Calculated properties

[PBEsol] amorphous InGaZnO4 surface with 6.9 OH groups per nm², band of the bend of OH bonded to Ga (the higher in wavenumber of 2 such; one mode per cell), cell area 1.2 nm² (remark: not checked against measurements; one small patch, and a learned potential made the glass; rough, from few k-points): IR intensity per cell summed over both in-plane directions = 92 km/mol
[optB88-vdW//rev-vdW-DF2] surface reaction CH2CCHCH_ads → CH2CCHC_ads + H_ads on single-crystal Ir(111) (remark: not checked against measurements): reaction energy with each species adsorbed separately = 0.04 eV
[optB88-vdW//r²SCAN+rVV10] OH-terminated amorphous SiO2 (4.1 OH nm⁻²), reaction O-H* + WCl5 → O-WCl4* + HCl at a full inhibitor layer of bis(dimethylamino)dimethylsilane (bound by SiMe2(NMe2)2 + H* → SiC4H12N* + C2H7N; 2.1 per nm²), 1.45 nm² supercell (remark: not checked against measurements; one patch of a glass that a learned potential made; the slab has a lower form): reaction energy from the separated reactants to the adsorbed products = -0.23 eV, ΔE_rxn (separated reactants → separated products) = 0.20 eV
[r2SCAN] CuAl2 (copper dialuminide) (I4/mcm, no. 140), unsupported (110) film with a thickness of 1.84 nm, made, atomic layers: 17, termination: Al on both faces, as-cut spacing to next Al layer: 1.35 Å, adsorbate: ordered O on top face, coverage: 4.9 atoms/nm²: relaxed interlayer spacing d_1,2 (layers numbered from the top) = 1.539 Å, relaxed interlayer spacing d_2,3 (layers numbered from the top) = 0.754 Å, relaxed interlayer spacing d_3,4 (layers numbered from the top) = 0.889 Å
[r2SCAN] Hf0.5Zr0.5O2 in the tetragonal P42/nmc structure with Sc replacing 6.25% of the cations, charge-balanced by vacancies on 1.56% of the O sites, on a (111) polar-phase template at +1% epitaxial strain, in its own energetically favored orientation, one Hf15Zr15Sc2O63 quasirandom configuration (remark: not checked against measurements; the tetragonal cell is distorted, and is tetragonal only on average): ⟨ε_∞⟩ = 4.83
[r²SCAN+rVV10] TiN (100), bare, full inhibitor layer of pivalic acid (bound by tBuCOOH → C5H9O2* + ½ H2), grafting density 3.9 molecules/nm², 1.78 nm² simulation cell (remark: its electronic state is in doubt): mean d(O-Ti) of the bonds to the surface = 2.08 Å, average total Bader charge of the largest chemisorbed fragment of a molecule = -0.71 e, shift in the slab cell's dipole moment on inhibitor coverage, relative to the uninhibited surface (positive end towards vacuum counted as positive) = -0.34 e Å
[PBE0-D3(BJ)//ωB97X-D3(BJ)] gas-phase reaction MoH2Cp2 + SiH3NHSiH3 → MoH(N(SiH3)2)Cp2 + H2, second reactant: a molecular model of an imide bridge; surface modeled: silicon nitride (remark: not checked against measurements): activation enthalpy at 298 K relative to the separated reactants on the singlet surface = 221.1 kJ/mol
[RPA+rSE@PBEsol//r²SCAN+rVV10] H2O on a Si(100)-(2×1) slab whose dimer atoms each carry one Br, molecular adsorbate, areal density 0.85 nm⁻² (remark: not checked against measurements): adsorbate binding energy E_b (more negative = stronger binding) = -0.36 eV
[r²SCAN+rVV10] bare Rh(111), surface Rh atom (bonded to 9 Rh, and to 2 C of the adsorbate; 0.1 Å below the adsorbate-free surface's top heavy atom; one of 2 alike) beside intact adsorbed benzotriazole, coverage 1.01 per nm²: shortest Rh–Rh bond = 2.58 Å, longest Rh–Rh bond length = 2.81 Å, bond length between surface Rh and adsorbate C = 2.18 Å
[scalar-relativistic PBE0] pair of neutral Au and Hg atoms in vacuum, energy: CM frame, scattering: classical, potential: repulsive part, state: lowest found (remark: not checked against measurements): diffusion cross section at 100 eV = 6.13 Å², diffusion cross section at 300 eV = 4.06 Å², diffusion cross section at 1000 eV = 2.38 Å², diffusion cross section at 3000 eV = 1.38 Å²
[r²SCAN+rVV10] Ta(NMe2)5 adsorbed on bare AlN(10-10), molecular adsorbate, areal density 0.59 nm⁻² (remark: partly dissociated, with a bond stretched by over 18%; at best metastable, as a reacted form is lower in r2SCAN+rVV10): Q_Bader(adsorbate), net = -0.44 e, ΔE_vac on adsorption = -0.96 eV
[LAK on r²SCAN geometries] amorphous In2O3 (a-In2O3), In atom (bonded to 6 O; 2.88 Å from the defect) at interstitial H (charge +1; as a hydroxyl; nearest metals In at 2.9 Å, In at 2.9 Å, In at 2.9 Å, In at 3.1 Å and In at 3.1 Å) (remark: such values missed their lab check, which had only other elements; a learned potential made the glass): ¹¹⁵In quadrupolar coupling constant C_Q = -201 MHz
[HSE06] wurtzite GaN with Sb on 8.33% of the cation sites, stress-free, one quasi-random Ga44Sb4N48 cell, single domain (remark: not checked against measurements): piezoelectric coefficient e33 = 0.21 C/m2, piezoelectric coefficient e31 = -0.05 C/m2, piezoelectric coefficient e15 = -0.27 C/m2, piezoelectric stress constant e31,f of a clamped thin film = -0.11 C/m2
[LAK on r²SCAN geometries] amorphous In-Ga-Zn-O (In:Ga:Zn = 1:1:4), In atom (bonded to 5 O; 3.93 Å from the defect) at an O vacancy holding one H (charge -1; as H on metal; the missing O was bonded to 1 In and 3 Zn; nearest metals Ga at 1.5 Å, In at 1.8 Å, Zn at 2.5 Å, Zn at 2.6 Å and Zn at 3.3 Å) (remark: such values missed their lab check, which had only other elements; a learned potential made the glass; metals trap two of the electrons, and in HSE06 such forms are almost never as stable as charge +1): ¹¹⁵In quadrupolar coupling constant C_Q = -176 MHz
[HSE06+rVV10 on r²SCAN+rVV10 geometries] one K atom on free-standing single-layer h-BN with an SW (55-77) defect, adsorbed state reached from the upper face, periodic substrate layer of 72 atoms (remark: the atom heals the defect): ε_HOMO relative to E_vac on the atom's side = -2.64 eV, energy of the lowest unoccupied state referenced to the atom-side vacuum level = -1.82 eV
[r²SCAN+rVV10] H2Se adsorbate on a clean NiSi(010) substrate, space group Pnma (No. 62, standard setting), b shortest, molecular adsorbate, areal density 0.89 nm⁻² (remark: not checked against measurements; the thin slab distorts; the surface is metastable, as it has a lower form; at best metastable, as a reacted form is lower in r2SCAN+rVV10): adsorbate binding energy E_b (more negative = stronger binding) = -0.86 eV